- adsorbate-free Ti (0001) facet, C atom (in C5H14NSi; bonded to 3 H and Si; one of 3 alike) of reacted SiMe3(NMe2) (split into C5H14NSi (on Ti) and H (on Ti)), adsorbed at an areal density of 0.84/nm²: r²SCAN ΔSCF on r²SCAN+rVV10 geometries (remark: not checked against measurements; other products may be lower) initial-state C 1s CLS (ref.: C bonded to 3 H and Si in gas-phase DMATMS, work function Φ of the adsorbate-free surface added) 1.54 eV
- (0001)-oriented hexagonal La2O3 with a hydroxylated surface carrying 10.0 OH sites per nm², C atom (in C6H17HfN2O; bonded to 2 H, N and C; one of 2 alike) of the adsorbed product of the step O-Hf(NEtMe)3* + H2O → O-Hf(NEtMe)2(OH)* + HNEtMe (earlier: Hf(NEtMe)4 binds at O-H and loses NEtMe as HNEtMe), adsorbed at an areal density of 0.83/nm²: r²SCAN ΔSCF on r²SCAN+rVV10 geometries (remark: not checked against measurements; one of several forms of this termination; the surface is metastable, as it has a lower form; the product may have lower forms) ΔBE_initial(C 1s) vs. C bonded to 2 H, N and C in gaseous Hf(NEtMe)4 -0.71 eV
- alpha-Al2O3 (R-3c), C_Al–Y_Al pair, charge -1, atom: C with 3 O at 1.47 to 1.52 Å and 1 Al at 2.07 Å, part of the defect: r²SCAN ΔSCF (remark: such values missed their lab check) initial-state term of ΔEB(C 1s) (reference: C on the Al site, defect charge +1) -4.65 eV
- clean cubic TaN(100) in a distorted geometry, C atom (in C3H10NSi; bonded to 3 H and Si; one of 2 alike) of reacted SiMe3(NHSiMe3) (split into C3H10NSi (on Ta) and C3H9Si (on Ta)), adsorbed at an areal density of 0.65/nm²: r²SCAN ΔSCF on r²SCAN+rVV10 geometries (remark: not checked against measurements; the thin slab distorts; the surface is metastable, as it has a lower form; the slab is probably too thin, so it may be 0.4 eV off; other products may be lower) initial-state part of the C 1s shift (relative to C bonded to 3 H and Si in gaseous SiMe3(NHSiMe3), after adding the adsorbate-free surface's work function) 0.18 eV
- SiO2 on 4H-SiC(1-100), C atom (bonded to 1 C at 1.51 Å and 3 Si at 1.94 to 1.98 Å; bonded to the added C; 1.1 Å into the 4H-SiC from the interface) at interstitial C (charge +1; spin moment 1 μB; 0.9 Å into the 4H-SiC from the interface) in a stack: PBEsol ΔSCF on HSE06 geometries (remark: atoms' shifts narrowly missed their lab check; one small model of the interface; includes a wider rearrangement of the stack; atoms move off their sites) initial-state contribution to the C 1s core-level shift relative to the mean line position inside defect-free 4H-SiC 1.56 eV, C 1s CLS, final-state part (ref. mean line inside defect-free 4H-SiC) -0.04 eV
- Ru(0001)-(1×1)-H with H in all fcc hollows, C atom (bonded to 3 H and N; one of 3 alike) of intact adsorbed AlH3(NMe3), adsorbed at an areal density of 0.99/nm²: r²SCAN ΔSCF on r²SCAN+rVV10 geometries (remark: not checked against measurements) initial-state part of the C 1s shift (relative to C bonded to 3 H and N in gaseous AlH3(NMe3), after adding the adsorbate-free surface's work function) 1.23 eV
- adsorbate-free Si(111) (2×2) surface with adatoms and rest atoms, C atom (bonded to H and 2 C; C-C 1.34 to 1.48 Å; one of 2 alike) of intact adsorbed aniline, adsorbed at an areal density of 0.65/nm²: r²SCAN ΔSCF on r²SCAN+rVV10 geometries (remark: not checked against measurements; the real surface's full reconstruction is left out) initial-state part of the C 1s shift (relative to C bonded to H and 2 C in gaseous aniline, a mean over 2 such atoms) 0.98 eV
- Ir(111) with one fcc-bound O atom per four top-layer Ir atoms (2×2 periodicity), C atom (bonded to 3 H and C) of intact adsorbed EtCOOH, adsorbed at an areal density of 0.98/nm²: r²SCAN ΔSCF on r²SCAN+rVV10 geometries (remark: not checked against measurements; at best metastable, as a reacted form is lower) initial-state part of the C 1s shift (relative to C bonded to 3 H and C in gaseous EtCOOH, after adding the adsorbate-free surface's work function) 0.95 eV